monoclinic TaOBr$_{2}$ [C2/m] by HSE => computed min. direct gap 1.96 eV
monoclinic Zn$_{10}$Ni$_{3}$O$_{16}$ [C2/m], temperature: 300 by Boltzmann equation in r2SCAN => r2SCAN BTE lattice thermal conductivity at 300 K, averaged over x, y and z 2.28 W/m-K, lowest directional κ$_{L}$ at 300 K (r2SCAN, phonon BTE) 1.77 W/m-K, max/min LTC anisotropy at 300 K (DFT-r2SCAN + BTE) 1.67, mean ratio of phonon line width to phonon frequency at 300 K (DFT-BTE, r2SCAN) 4.09 %, off-diagonal share of the lattice thermal conductivity at 300 K from r2SCAN Boltzmann transport 34.66 %
triclinic BP$_{3}$O$_{6}$N$_{2}$ [P1] by r²SCAN => volume 11.5 Å³ per atom
cubic Co$_{7}$Ge [Fm$\bar{3}$m] by r²SCAN => mass per unit volume 9.02 g cm⁻³, E$_{hull}$ (compound itself excluded from the hull) 65 meV/atom, atomisation energy per atom 4.58 eV atom⁻¹, density of states at the Fermi energy 0.67 per eV per atom